First-principles data

Calculations on Zr(NMe2)4 adsorbed on bare Ru(0001) (molecularly adsorbed at 0.99 per nm²) with r2SCAN+rVV10 yield a shortest bond from adsorbate Zr to surface Ru of 2.86 Å, a shortest bond from adsorbate N to surface Ru of 2.22 Å, a largest change in Zr-N bond length on adsorption of 0.109 Å, a largest change in C-N bond length on adsorption of 0.020 Å and a largest change in C-H bond length on adsorption of 0.020 Å.